Computed values

compound	space group	functional	transverse sound velocity v<sub>t</sub> of the polycrystalline aggregate [km/s]	elastic Debye temperature θ<sub>D</sub> [K]
Cs<sub>4</sub>Pb<sub>4</sub>Br<sub>11</sub>Cl	Pm	PET-OMAD-S+D3(BJ) (machine-learned potential)	1.267	130.1
Ti<sub>4</sub>Co<sub>3</sub>IrSb<sub>4</sub>	P-43m	PET-OMat-S (machine-learned potential)	2.925	371.7
Si<sub>4</sub>GeC<sub>3</sub>	P-43m	DFT-PBEsol	5.407	766.3
BaCaW<sub>2</sub>O<sub>8</sub>	I-4	PET-OMat-S (machine-learned potential)	2.018	269.0